Simulation summary

hexagonal intermetallic Ti2PdAgAl2 [P-6m2, No. 187] by PET-OMAD-S (machine-learned potential) -> VRH shear modulus G 49.78 GPa, Young's modulus (Voigt–Reuss–Hill average) 132.3 GPa, elastic constant C11 230.0 GPa, elastic constant C12 101.7 GPa, elastic constant C13 80.92 GPa, elastic constant C33 185.7 GPa
BaSrZnO2Br2 [Cm] by MACE-MPA-0 (machine-learned potential) -> VRH shear modulus G 15.34 GPa, Young's modulus (Voigt–Reuss–Hill average) 40.05 GPa, maximum zone-centre vibrational frequency of the computational cell 663.3 cm⁻¹, Poisson's ratio (Hill) 0.305, aggregate compressional wave velocity V_P 3.413 km/s, aggregate shear-wave velocity V_S 1.806 km/s
cubic magnesium copper phosphide (MgCuP) [F-43m, No. 216] by MACE-MPA-0+D3(BJ) (machine-learned potential) -> VRH shear modulus G 44.01 GPa, Young's modulus (Voigt–Reuss–Hill average) 114.5 GPa, elastic constant C11 144.8 GPa, elastic constant C12 71.19 GPa, elastic constant C44 49.61 GPa, Poisson's ratio (Hill) 0.301
InAl3Ga3P4Sb3 [Cm] by PBEsol -> VRH shear modulus G 36.44 GPa, Young's modulus (Voigt–Reuss–Hill average) 92.10 GPa, maximum zone-centre vibrational frequency of the computational cell 419.1 cm⁻¹, excess enthalpy over a mechanical mixture of Cm InGa6P4Sb3 and Cm InAl6P4Sb3 2.080 meV per atom, Poisson's ratio (Hill) 0.264, empirically predicted hardness H_V 5.502 GPa
rhombohedral yttrium silver indium oxide (Y3Ag4InO8) [R-3m, No. 166] by PBEsol -> VRH shear modulus G 29.65 GPa, Young's modulus (Voigt–Reuss–Hill average) 82.05 GPa, Poisson's ratio (Hill) 0.384
monoclinic yttrium hafnium zirconium antimonide (Y4HfZr3Sb4) [C2/m, No. 12] by SevenNet-0 (machine-learned potential) -> VRH shear modulus G 25.31 GPa, Young's modulus (Voigt–Reuss–Hill average) 68.85 GPa, maximum zone-centre vibrational frequency of the computational cell 155.5 cm⁻¹, excess enthalpy over a mechanical mixture of I4/mmm YZrSb and I4/mmm YHfSb -0.739 meV per atom, Poisson's ratio (Hill) 0.360, aggregate compressional wave velocity V_P 4.052 km/s
monoclinic LuScGe2O7 [C2, No. 5] by PBEsol -> VRH shear modulus G 48.11 GPa, Young's modulus (Voigt–Reuss–Hill average) 129.3 GPa, Poisson's ratio (Hill) 0.344, aggregate compressional wave velocity V_P 6.013 km/s, aggregate shear-wave velocity V_S 2.932 km/s
FeGa [P6/mmm] by MACE-MPA-0 (machine-learned potential) -> VRH shear modulus G 66.88 GPa, Young's modulus (Voigt–Reuss–Hill average) 170.8 GPa, elastic constant C11 234.6 GPa, elastic constant C12 119.7 GPa, elastic constant C13 46.70 GPa, elastic constant C33 258.1 GPa
hexagonal Sr3ZnGe3Si2 [P-62m, No. 189] by MACE-MPA-0 (machine-learned potential) -> VRH shear modulus G 17.68 GPa, Young's modulus (Voigt–Reuss–Hill average) 46.66 GPa, elastic constant C11 62.73 GPa, elastic constant C12 42.26 GPa, elastic constant C13 23.59 GPa, elastic constant C33 83.24 GPa
SnPtS2Se2 [C2/m] by rVV10 -> VRH shear modulus G 21.17 GPa, Young's modulus (Voigt–Reuss–Hill average) 53.49 GPa, Poisson's ratio (Hill) 0.263
GaAl5N3As3 [P3m1] by PET-OMat-S (machine-learned potential) -> VRH shear modulus G 37.81 GPa, Young's modulus (Voigt–Reuss–Hill average) 99.79 GPa, elastic constant C11 130.5 GPa, elastic constant C12 52.92 GPa, elastic constant C13 76.72 GPa, elastic constant C33 176.9 GPa
monoclinic Mg3Zn3GeO8 [C2/m, No. 12] by PBEsol -> VRH shear modulus G 81.10 GPa, Young's modulus (Voigt–Reuss–Hill average) 206.9 GPa, maximum zone-centre vibrational frequency of the computational cell 592.4 cm⁻¹, excess enthalpy over a mechanical mixture of Fm-3m Mg6GeO8 and Fm-3m Zn6GeO8 -4.635 meV per atom, Poisson's ratio (Hill) 0.275, aggregate compressional wave velocity V_P 7.117 km/s
K2TaBiO6 [Fm-3m] by SevenNet-l3i5+D3(BJ) (machine-learned potential) -> VRH shear modulus G 90.36 GPa, Young's modulus (Voigt–Reuss–Hill average) 223.9 GPa, Poisson's ratio (Hill) 0.239, aggregate compressional wave velocity V_P 6.227 km/s, aggregate shear-wave velocity V_S 3.648 km/s, θ_D from elastic constants 502.1 K
monoclinic scandium gallium nitride (ScGa5N6) [Cm, No. 8] by PET-OMAD-S (machine-learned potential) -> VRH shear modulus G 79.25 GPa, Young's modulus (Voigt–Reuss–Hill average) 205.9 GPa, maximum zone-centre vibrational frequency of the computational cell 652.9 cm⁻¹, excess enthalpy over a mechanical mixture of F-43m GaN and F-43m ScN 29.52 meV per atom, Poisson's ratio (Hill) 0.299, aggregate compressional wave velocity V_P 7.039 km/s
Rb4AuBr3 [Cmmm] by GAM -> VRH shear modulus G 6.34 GPa, Young's modulus (Voigt–Reuss–Hill average) 16.32 GPa, Poisson's ratio (Hill) 0.287, aggregate compressional wave velocity V_P 2.396 km/s, aggregate shear-wave velocity V_S 1.309 km/s
Ga4PAs3 [P-4m2] by r²SCAN -> VRH shear modulus G 49.92 GPa, Young's modulus (Voigt–Reuss–Hill average) 123.1 GPa, elastic constant C11 152.3 GPa, elastic constant C12 25.07 GPa, elastic constant C13 53.54 GPa
rhombohedral vanadium iron oxide (VFe3O6) [R3, No. 146] by PET-OMat-S (machine-learned potential) (remark: not the ground state) -> VRH shear modulus G 59.38 GPa, Young's modulus (Voigt–Reuss–Hill average) 160.4 GPa, excess enthalpy over a mechanical mixture of R-3c Fe2O3 and R-3c V2O3 0.468 meV per atom, Poisson's ratio (Hill) 0.351, aggregate compressional wave velocity V_P 7.252 km/s, aggregate shear-wave velocity V_S 3.477 km/s
monoclinic Ge3Si6C [Cm, No. 8] by PBEsol -> VRH shear modulus G 64.55 GPa, Young's modulus (Voigt–Reuss–Hill average) 158.1 GPa, Poisson's ratio (Hill) 0.224, empirically predicted hardness H_V 9.746 GPa, aggregate compressional wave velocity V_P 7.162 km/s, aggregate shear-wave velocity V_S 4.269 km/s
Mg3YCu4 [P4/mmm] by PET-OMAD-S (machine-learned potential) -> VRH shear modulus G 30.04 GPa, Young's modulus (Voigt–Reuss–Hill average) 78.95 GPa, elastic constant C11 127.5 GPa, elastic constant C12 27.44 GPa, elastic constant C13 57.89 GPa, elastic constant C33 95.10 GPa
Ga2AlAs3 [C222] by GFN1-xTB (tight binding) -> VRH shear modulus G 28.46 GPa, Young's modulus (Voigt–Reuss–Hill average) 73.57 GPa, Poisson's ratio (Hill) 0.292, empirically predicted hardness H_V 4.298 GPa, aggregate compressional wave velocity V_P 4.560 km/s, aggregate shear-wave velocity V_S 2.470 km/s
orthorhombic Sc3InO4Cl2Br2 [Fmm2, No. 42] by rVV10 -> VRH shear modulus G 23.53 GPa, Young's modulus (Voigt–Reuss–Hill average) 58.83 GPa, maximum zone-centre vibrational frequency of the computational cell 607.5 cm⁻¹, excess enthalpy over a mechanical mixture of Pmm2 Sc2O2ClBr and Pmm2 In2O2ClBr 20.54 meV per atom, Poisson's ratio (Hill) 0.250
monoclinic aluminum gallium vanadium oxide (AlGaV2O8) [Cm, No. 8] by PBEsol -> VRH shear modulus G 71.37 GPa, Young's modulus (Voigt–Reuss–Hill average) 187.1 GPa, maximum zone-centre vibrational frequency of the computational cell 953.1 cm⁻¹, excess enthalpy over a mechanical mixture of C2/m AlVO4 and C2/m GaVO4 5.018 meV per atom, Poisson's ratio (Hill) 0.310, aggregate compressional wave velocity V_P 7.940 km/s
SrCaO2 [R-3m] by rigid-ion Morse (force field) -> VRH shear modulus G 52.00 GPa, Young's modulus (Voigt–Reuss–Hill average) 132.0 GPa, elastic constant C11 158.9 GPa, elastic constant C12 54.12 GPa, elastic constant C13 71.01 GPa, elastic constant C33 147.0 GPa
Ga4PBiSb2 [R3m] by PET-MAD-S 1.6 (machine-learned potential) -> VRH shear modulus G 31.41 GPa, Young's modulus (Voigt–Reuss–Hill average) 78.16 GPa, elastic constant C11 95.53 GPa, elastic constant C12 30.00 GPa, elastic constant C13 24.80 GPa, elastic constant C33 108.8 GPa
orthorhombic Hg3ZnSeSTe2 [Amm2, No. 38] by Stillinger-Weber (force field) -> VRH shear modulus G 18.46 GPa, Young's modulus (Voigt–Reuss–Hill average) 49.68 GPa, maximum zone-centre vibrational frequency of the computational cell 334.4 cm⁻¹, excess enthalpy over a mechanical mixture of Amm2 Hg3ZnSe2Te2 and Amm2 Hg3ZnS2Te2 -1.654 meV per atom, Poisson's ratio (Hill) 0.345, aggregate compressional wave velocity V_P 3.226 km/s
tetragonal intermetallic HfNb2Pt [P4_2/mmc, No. 131] by PET-OMat-S (machine-learned potential) -> VRH shear modulus G 71.11 GPa, Young's modulus (Voigt–Reuss–Hill average) 188.0 GPa, elastic constant C11 311.8 GPa, elastic constant C12 130.8 GPa, elastic constant C13 95.46 GPa, elastic constant C33 318.1 GPa
orthorhombic tantalum zirconium titanium nitride (Ta2ZrTiN4) [Cmmm, No. 65] by PET-MAD-S 1.6 (machine-learned potential) -> VRH shear modulus G 108.9 GPa, Young's modulus (Voigt–Reuss–Hill average) 285.6 GPa, Poisson's ratio (Hill) 0.312, aggregate compressional wave velocity V_P 6.063 km/s, aggregate shear-wave velocity V_S 3.172 km/s, θ_D from elastic constants 479.6 K
SrCd2PtPb [I4mm] by MACE-MPA-0 (machine-learned potential) -> VRH shear modulus G 14.51 GPa, Young's modulus (Voigt–Reuss–Hill average) 38.95 GPa, elastic constant C11 48.06 GPa, elastic constant C12 36.53 GPa, elastic constant C13 35.07 GPa, elastic constant C33 63.31 GPa
Al2AsP [R3m] by PET-OMat-S (machine-learned potential) -> VRH shear modulus G 42.48 GPa, Young's modulus (Voigt–Reuss–Hill average) 107.0 GPa, elastic constant C11 138.1 GPa, elastic constant C12 46.22 GPa, elastic constant C13 37.01 GPa, elastic constant C33 149.5 GPa
rhombohedral Ge7S5SeTe [R3m, No. 160] by MACE-MPA-0 (machine-learned potential) -> VRH shear modulus G 15.79 GPa, Young's modulus (Voigt–Reuss–Hill average) 41.30 GPa, elastic constant C11 80.40 GPa, elastic constant C12 29.06 GPa, elastic constant C13 29.22 GPa, elastic constant C33 30.89 GPa
hexagonal Mg3BN3 (magnesium boron nitride) [P6_3/m, No. 176] by PET-OMat-S (machine-learned potential) -> VRH shear modulus G 85.98 GPa, Young's modulus (Voigt–Reuss–Hill average) 211.2 GPa, energy relative to the P4/mmm phase -21.85 meV per atom, Poisson's ratio (Hill) 0.228, aggregate compressional wave velocity V_P 9.198 km/s, aggregate shear-wave velocity V_S 5.459 km/s
monoclinic intermetallic Ca2PdSn3 [Cm, No. 8] by MACE-MPA-0 (machine-learned potential) -> VRH shear modulus G 17.80 GPa, Young's modulus (Voigt–Reuss–Hill average) 47.48 GPa, Poisson's ratio (Hill) 0.334, aggregate compressional wave velocity V_P 3.510 km/s, aggregate shear-wave velocity V_S 1.752 km/s, θ_D from elastic constants 197.8 K